DFT results

- ordered Cs0.25Rb0.25K0.5CdAs (C2/m, monoclinic), +2.4% uniaxial strain along [001], other dimensions held: DFT (r2SCAN) (remark: without LO-TO splitting) top zone-centre optical mode 190 cm⁻¹
- Cd6ZrO8 (Fm-3m): DFT (r2SCAN) (remark: without LO-TO splitting) top zone-centre optical mode 590 cm⁻¹
- CuHg2InTe4 (Cm, monoclinic), +2.4% biaxial strain in the (010) plane: DFT (PBEsol) (remark: without LO-TO splitting) top zone-centre optical mode 162 cm⁻¹
- hexagonal CoNiP: DFT (PBEsol) (remark: without LO-TO splitting) top zone-centre optical mode 446 cm⁻¹
- Sc2Al2BiSb (I4mm): DFT (PBEsol) (remark: without LO-TO splitting) top zone-centre optical mode 310 cm⁻¹
- ordered Ga0.125Al0.875N (P3m1, trigonal): DFT (r2SCAN) (remark: without LO-TO splitting) top zone-centre optical mode 884 cm⁻¹
- HfPt (P4/nmm, tetragonal): SOGGA (remark: without LO-TO splitting) top zone-centre optical mode 154 cm⁻¹
- Li2TiN2 (P-3m1, trigonal): DFT (PBEsol) (remark: without LO-TO splitting) top zone-centre optical mode 688 cm⁻¹
- CsCl-type CoFe, +2.4% biaxial strain in the (110) plane, other dimensions held: HISS (remark: without LO-TO splitting) top zone-centre optical mode 278 cm⁻¹
- Sr2CuZnO4 (P4/mmm, tetragonal), on the lattice of Ba2CuZnO4: SevenNet-l3i5 (machine-learned potential) (remark: without LO-TO splitting) top zone-centre optical mode 695 cm⁻¹
- Na2TlGaSe6 (Cm, monoclinic): DFT (PBEsol) (remark: without LO-TO splitting) top zone-centre optical mode 202 cm⁻¹
- Mg3AgCu2 (P-3m1, trigonal): PET-OMat-S (machine-learned potential) (remark: without LO-TO splitting) top zone-centre optical mode 266 cm⁻¹
- TiSe2 (R3m): GFN1-xTB (tight binding) (remark: doubtful: it relaxed to a cell whose proportions differ from the given one's by over 8%; without LO-TO splitting) top zone-centre optical mode 265 cm⁻¹
- W5Mo (P4/mmm, tetragonal), on the lattice of Nb5Mo: PET-MAD-S 1.6 (machine-learned potential) (remark: without LO-TO splitting) top zone-centre optical mode 201 cm⁻¹
- CdLuAsS (R3m, rhombohedral), on the lattice of CdInAsS: DFT (PBEsol) (remark: without LO-TO splitting) top zone-centre optical mode 301 cm⁻¹
- HfNbSn (I4/mmm, tetragonal): DFT (r2SCAN) (remark: without LO-TO splitting) top zone-centre optical mode 244 cm⁻¹
- Mg2GaPN4 (Pmn21, orthorhombic), +1.6% biaxial strain in the (001) plane: DFT (PBEsol) (remark: without LO-TO splitting) top zone-centre optical mode 915 cm⁻¹
- V4CrMo3 (Fmmm, orthorhombic): HISS (remark: without LO-TO splitting) top zone-centre optical mode 347 cm⁻¹
- TaPd2Ni (P4/mmm): HSE03 (remark: without LO-TO splitting) top zone-centre optical mode 222 cm⁻¹
- Na2Cu2HfTe4 (C2/m, monoclinic): DFT (PBEsol) (remark: without LO-TO splitting) top zone-centre optical mode 175 cm⁻¹
- CsCl-type PdIn: PET-MAD-S 1.6 (machine-learned potential) (remark: without LO-TO splitting) top zone-centre optical mode 133 cm⁻¹
- Mg2SnS3O (Cm, monoclinic): DFT (r2SCAN) (remark: without LO-TO splitting) top zone-centre optical mode 572 cm⁻¹
- NbIrCo (P63/mmc, hexagonal), at 12 GPa: hybrid DFT (HSE06) (remark: without LO-TO splitting) top zone-centre optical mode 267 cm⁻¹
- PtAu2 (C2/m, monoclinic), +1.2% uniaxial strain along [100]: EAM (force field) (remark: without LO-TO splitting) top zone-centre optical mode 139 cm⁻¹